DFT-r2SCAN run on MgHg2Zn2Se5 (space group I-4m2) finished: formation energy = -0.71 eV atom⁻¹
DFT-r2SCAN run on Zn3STe2 (space group Cc, No. 9) finished: formation energy = -0.67 eV atom⁻¹
DFT-r2SCAN run on MgScCu2Ga2 (space group P-3m1, No. 164) finished: formation energy = -0.39 eV atom⁻¹
RPA@r2SCAN run on ScNbAl4 (space group F-43m, No. 216) finished: formation energy = -0.43 eV atom⁻¹